formula	symmetry	case	method	remark	result
Mg2HfO4	Fd-3m	at 4 GPa	PBEsol	-	lowest zone-center optical phonon frequency (negative if imaginary) 124.3 cm-1; lattice thermal conductivity (κ$_{xx}$ + κ$_{yy}$ + κ$_{zz}$)/3 at 300 K 19.77 W/(m K); average κ$_{L}$ at 300 K (isotopically pure) 20.10 W/(m K)
RbCdIrH6	F-43m	-	N12	-	volume 11.5 A^3/atom
orthorhombic InB$_{4}$N$_{5}$	Imm2	-	SevenNet-0 (machine-learned potential)	-	bulk modulus 307 GPa
PbB2S4	I422	-	r2SCAN	doubtful	harmonic mean of the directional hole effective masses 0.578 m₀